DFT results

| Formula | Symmetry | Functional | Hole mass (normal to the ab plane) [m_e] | Hole mass (along a) [m_e] | Hole mass (along b) [m_e] |
|---|---|---|---|---|---|
| In3Dy2NdSe6 | C2/m | r2SCAN+rVV10 | 0.13 | 0.36 | 0.36 |